r2SCAN gives CoFeTi3Zn [I4/mmm] (remark: doubtful: the cell and its end members may not have kept one structure) an energy of mixing ΔE_mix (reference states: Ti3Fe2Zn and Ti3Co2Zn, both in space group P4/mmm) of -67.69 meV/atom.
PET-OMat-S (machine-learned potential) gives CoFe3Ti6Zn2 [I4mm] (remark: doubtful: the cell and its end members may not have kept one structure) an energy of mixing ΔE_mix (reference states: Ti3Fe2Zn and Ti3Co2Zn, both in space group P4/mmm) of 0.659 meV/atom.